Computed values

DFT-r2SCAN run on (102)-oriented AgCd₂AlS₄ surface (space group I-42m) finished: surface energy = 0.53 J/m²
DFT-r2SCAN run on Zr2W3Re (space group P4332), (211) surface finished: surface energy = 3.25 J/m²
DFT-r2SCAN run on (2-1-11)-oriented AgHfTi₂S₆ surface (space group P-31m) finished: surface energy = 0.46 J/m²
r²SCAN+rVV10 run on (01-11)-oriented Sc₂CI₂ surface (space group P-3m1) finished: surface energy = 0.30 J/m²
DFT-r2SCAN run on (01-1)-oriented Cu₂InAlSe₂S₂ surface (space group P1) finished: surface energy = 0.49 J/m²
r²SCAN+D4 run on (C16H17ONSe)(C16H17O2N) (space group P1), (01-1) surface finished: surface energy = 0.10 J/m²
DFT-r2SCAN run on Ta6NiOs (space group Pm-3), (100) surface, no spin finished: surface energy = 2.95 J/m²
r²SCAN+rVV10 run on CsBe8Hf8Te8 (space group P2/m), (001) surface finished: surface energy = 0.17 J/m²
DFT-r2SCAN run on (0001)-oriented Cs₄NaSnWO₃F₉ surface (space group R3m) finished: surface energy = 0.22 J/m²
r²SCAN+rVV10 run on (103)-oriented La₃GeTe₂ surface (space group Fddd) finished: surface energy = 0.69 J/m²
DFT-r2SCAN run on (0001)-oriented Sc₂Hf₃Ir₃Cu₂Sn₂Sb₃ surface (space group P3m1), alternative termination finished: surface energy = 1.50 J/m²
r²SCAN+rVV10 run on (10-11)-oriented RbBiS₂ surface (space group R-3m) finished: surface energy = 0.41 J/m²
DFT-r2SCAN run on (0001)-oriented Li₄Ca₄Si₂S₅ surface (space group P-3m1) finished: surface energy = 0.39 J/m²
r²SCAN+D4 run on (0001)-oriented Ra₂S surface (space group P-3m1) finished: surface energy = 0.30 J/m²
DFT-PBEsol run on Pa4Ge3 (space group I-43d), (611) surface finished: surface energy = 1.52 J/m²
r²SCAN+rVV10 run on (2-1-13)-oriented NaPb₁₂WS₁₄ surface (space group R-3) finished: surface energy = 0.44 J/m²
DFT-r2SCAN run on BeCN2 (space group Pna21), (210) surface (remark: may be polar) finished: surface energy = 1.87 J/m²
r²SCAN+rVV10 run on K3Sc4Te8 (space group P63/mmc), (0001) surface finished: surface energy = 0.42 J/m²
DFT-r2SCAN run on (01-12)-oriented Sc₅Ti₃N₈ surface (space group R-3m) finished: surface energy = 1.42 J/m²
r²SCAN+rVV10 run on (10-2)-oriented Bi₂Sn₅O₁₃ surface (space group P-1) finished: surface energy = 1.22 J/m²
DFT-r2SCAN run on (0001)-oriented Ru₂Pt surface (space group R-3m) finished: surface energy = 1.29 J/m²
DFT-r2SCAN run on (0001)-oriented Cu₁₉As₂ surface (space group P-3) finished: surface energy = 1.05 J/m²
DFT-PBEsol run on Mg3Sc4O9 (space group C2/m), (203) surface finished: surface energy = 1.46 J/m²
DFT-r2SCAN run on MnFe6Co (space group R-3m), (10-14) surface finished: surface energy = 2.34 J/m²
r²SCAN+rVV10 run on (100)-oriented Rb₂Ba₄Sr₂Ti₇O₂₀Cl₂ surface (space group Fmm2) finished: surface energy = 0.19 J/m²
r²SCAN+U run on (10-10)-oriented ordered W₀.₅Mo₀.₅O₃ surface (space group P3) (remark: may be polar) finished: surface energy = 1.54 J/m²
DFT-r2SCAN run on (21-30)-oriented ordered Ge₀.₁₂₅Si₀.₈₇₅ surface (space group P6₃mc) finished: surface energy = 1.36 J/m²
DFT-r2SCAN run on (110)-oriented V₄Mn₃Fe surface (space group Im-3m) finished: surface energy = 2.28 J/m²
DFT-r2SCAN run on (100)-oriented Ca₂Sn₃O₈ surface (space group C2/m) finished: surface energy = 0.85 J/m²
r²SCAN+rVV10 run on (001)-oriented CsCo₄Ge₃ surface (space group P4/mmm) finished: surface energy = 0.48 J/m²
r²SCAN+rVV10 run on (100)-oriented Nb₂WO₈ surface (space group Pmmn) finished: surface energy = 0.95 J/m²
r²SCAN+rVV10 run on (02-21)-oriented Sc₅Se₆S₂ surface (space group R-3m) finished: surface energy = 0.50 J/m²